Computed values

| Compound | Case | Theory | Remark | Result |
|---|---|---|---|---|
| amorphous phase of In-Ga-Zn-O with 2:1:2 cation stoichiometry | O atom (bonded to 1 In, 1 Ga and 2 Zn; 2.83 Å from the defect) at an O vacancy holding one H (charge -1; as H on metal; the missing O was bonded to 1 In, 1 Ga and 1 Zn; nearest metals Ga at 1.5 Å, Zn at 1.9 Å, In at 2.0 Å, Zn at 3.4 Å and Zn at 3.7 Å) | LAK on r2SCAN geometries | such values missed their lab check; a learned potential made the glass; it may ionize in a larger cell; metals trap two of the electrons, and in HSE06 such forms are almost never as stable as charge +1 | ¹⁷O quadrupolar coupling constant C_Q 1.66 MHz |
| Ta(C₂H₅)F₄ + Zn(C₂H₅)₂ → Ta(C₂H₅)₂F₃ + Zn(C₂H₅)F (gas-phase ligand exchange) | - | ωB97X-D3(BJ) | - | interatomic distance R(Ta-C) of the newly created bond in the first product 2.13 angstrom; BO_Mayer(Ta–C) of the new bond in product 1 1.03; Ta Hirshfeld charge (first product) 0.82 e; newly formed Zn–F bond distance in product 2 1.76 angstrom; BO_Mayer(Zn–F) of the new bond in product 2 0.79; q(Zn) (Hirshfeld, second product) 0.56 e |